* h-boron nitride, vacancy–Mg defect pair (Vac(N)–Mg(B)), at the measured lattice, charge +1, spin 1/2, about Cs symmetry, nucleus: B with 3 N at 1.42 to 1.47 Å, 1.42 Å from the atom with the most spin, mean of 2 alike: hybrid DFT (HSE06) (remark: in a test radical the isotropic part was over 25% off the all-electron value) isotropic ¹¹B hyperfine coupling constant 1.84 MHz, axial part b of the boron-11 hyperfine tensor (where A∥ = a + 2b) 4.66 MHz